## SiO₂ layer on the (11̄00) surface of GaN, Ga atom (bonded to 3 N at 2.00 to 2.01 Å; 0.0 Å from the defect's centre; 0.7 Å into the GaN from the interface) at a Ga dangling bond (backed by three N) (charge 0; spin moment 1 μB; 0.7 Å into the GaN from the interface) in a stack
PBEsol ΔSCF on HSE06 geometries results
remark: atoms' shifts narrowly missed their lab check; one small model of the interface; the mean of any spin-split line
Ga 2p core-level shift relative to the same atom in the defect-free structure: 0.06 eV

## amorphous indium-gallium oxide (3:1 In:Ga), Ga atom (neighbours O at 1.82, 1.86 and 1.87 Å; H at 1.55 Å; nearest metal Ga at 3.03 Å; 1.55 Å from the defect) at an O vacancy holding two H (charge 0; as two H on metals; the missing O was bonded to 2 In and 2 Ga; nearest metals Ga at 1.8 Å, In at 2.3 Å, Ga at 2.5 Å, In at 2.6 Å and Ga at 3.5 Å)
HSE06 ΔSCF on r2SCAN geometries results
remark: not checked against measurements; a learned potential made the glass
Ga 2p core-level binding energy shift relative to the Ga average in the defect-free film: -0.16 eV

## rutile TiO2 (space group P42/mnm), Al on Ti's site next to Ga on Ti's site, charge -2, atom: Ga with 6 O at 1.96 to 1.99 Å, part of the defect
HSE06 ΔSCF on r2SCAN geometries results
remark: such values missed their lab check, which had only other elements
Ga 2p core-level shift with respect to Ga_Ti in the -1 charge state: -0.01 eV

## amorphous InGaZnO4, Ga atom (with a share of the trapped electrons; neighbours O at 1.88, 1.95 and 2.03 Å; nearest metal Zn at 2.51 Å; 1.62 Å from the defect) at an O vacancy with one H 2.1 Å away (charge -1; as H on metal; the missing O was bonded to 1 Ga and 2 Zn; the metals nearest to the vacant site are Zn at 1.4 Å, Ga at 1.6 Å, Zn at 2.8 Å, Zn at 3.4 Å and Zn at 3.6 Å)
LAK ΔSCF on r2SCAN geometries results
remark: not checked against measurements; a learned potential made the glass; metals trap two of the electrons, and in HSE06 such forms are almost never as stable as charge +1; without the cell's charged background, about 0.2 eV higher per unit of positive charge
Ga 2p core-level binding energy shift relative to the Ga average in the defect-free film: -0.72 eV

## amorphous In-Ga oxide (In:Ga = 1:2), Ga atom (with a share of the trapped electrons; neighbours O at 1.87, 1.89 and 1.91 Å; nearest metal Ga at 2.53 Å; 2.46 Å from the defect) at interstitial H (charge -1; as a hydroxyl; nearest metals Ga at 2.5 Å, Ga at 2.6 Å, In at 2.6 Å, Ga at 2.8 Å and In at 2.8 Å)
LAK ΔSCF on r2SCAN geometries results
remark: not checked against measurements; a learned potential made the glass; metals trap two of the electrons, and in HSE06 such forms are almost never as stable as charge +1; includes a lasting rearrangement of the glass; without the cell's charged background, about 0.2 eV higher per unit of positive charge
Ga 2p core-level binding energy shift relative to the Ga average in the defect-free film: -0.55 eV

## amorphous Al2O3 on amorphous InGa3Zn2O8, Ga atom (bonded to 5 O at 1.85 to 2.29 Å; bonded to the added O; 1.4 Å into the amorphous InGa3Zn2O8 from the interface) at interstitial O (charge -2; 0.8 Å into the amorphous InGa3Zn2O8 from the interface) in a stack
r2SCAN ΔSCF on HSE06 geometries results
remark: atoms' shifts narrowly missed their lab check; one small model of the interface; includes a wider rearrangement of the stack; atoms move off their sites
ΔEB(Ga 2p) referenced to the average line position inside the a-InGa₃Zn₂O₈ layer without the defect: -0.62 eV

## amorphous indium-gallium oxide (1:5 In:Ga), Ga atom (neighbours O at 1.82, 1.82, 1.84 and 1.89 Å; nearest metal Ga at 3.15 Å), pristine, quenched model 6
r2SCAN ΔSCF results
remark: not checked against measurements; a learned potential made the glass
Ga 2p core-level binding energy shift relative to the Ga average in the defect-free film: 0.12 eV

## amorphous mixed oxide of indium, gallium and zinc in the atomic proportions 1:4:1, Ga atom (with a share of the trapped electrons; neighbours O at 1.86, 1.92 and 1.99 Å; nearest metal Ga at 2.47 Å; 1.73 Å from the defect) at an O vacancy (charge 0; the missing O was bonded to 3 Ga; nearest metals Ga at 1.5 Å, Ga at 1.7 Å, Ga at 2.5 Å, Ga at 3.3 Å and Ga at 3.5 Å)
HSE06 ΔSCF on r2SCAN geometries results
remark: not checked against measurements; a learned potential made the glass
Ga 2p core-level binding energy shift relative to the Ga average in the defect-free film: -0.44 eV

## amorphous gallium-zinc oxide (5:1 Ga:Zn), Ga atom (neighbours O at 1.87, 1.92 and 1.93 Å; H at 1.56 Å; nearest metal Ga at 3.04 Å; 1.56 Å from the defect) at an O vacancy with one H 2.9 Å away (charge -1; as H on metal; the missing O was bonded to 3 Ga; the metals nearest to the vacant site are Ga at 1.6 Å, Ga at 1.6 Å, Ga at 2.1 Å, Ga at 3.4 Å and Ga at 3.4 Å)
r2SCAN ΔSCF results
remark: not checked against measurements; a learned potential made the glass; metals trap two of the electrons; without the cell's charged background, about 0.2 eV higher per unit of positive charge
Ga 2p core-level binding energy shift relative to the Ga average in the defect-free film: -0.25 eV

## amorphous indium-gallium oxide (2:1 In:Ga), Ga atom (neighbours O at 1.82, 1.87, 1.95, 2.12 and 2.19 Å; nearest metal In at 3.06 Å), pristine, quenched model 3
HSE06 ΔSCF on r2SCAN geometries results
remark: not checked against measurements; a learned potential made the glass
Ga 2p core-level binding energy shift relative to the Ga average in the defect-free film: -0.02 eV

## amorphous gallium-zinc oxide (1:2 Ga:Zn), Ga atom (neighbours O at 1.80, 1.83, 1.84 and 1.88 Å; nearest metal Ga at 3.05 Å), pristine, quenched model 3
r2SCAN ΔSCF results
remark: not checked against measurements; a learned potential made the glass
Ga 2p core-level binding energy shift relative to the Ga average in the defect-free film: 0.31 eV

## amorphous mixed oxide of indium, gallium and zinc in the atomic proportions 3:1:2, metal with a share of the trapped electrons at an O vacancy (charge 0)
r2SCAN ΔSCF results
remark: not checked against measurements; a learned potential made the glass; some sites include a lasting rearrangement of the glass
average Ga 2p binding energy shift for 6 sites occupied by Ga, with respect to the Ga average in the defect-free film: -0.32 eV
ΔEB(Ga 2p) relative to the Ga average in the defect-free film (minimum of 6 Ga sites): -0.56 eV
Ga 2p core-level binding energy shift relative to the Ga average in the defect-free film (maximum over 6 sites where the atom is Ga): -0.11 eV
Ga 2p ΔBE spread (1σ over the 6 selected sites that are Ga): 0.21 eV